Computed values

According to rev-vdW-DF2, CO2 adsorbed on Ir(111) precovered with 3.9 CO per nm² (1.03 nm² cell) has a net Bader charge of the adsorbate of -0.02 e, an adsorption-induced work function change of -0.04 eV and a highest harmonic vibrational frequency of the adsorbate of 2334 cm-1.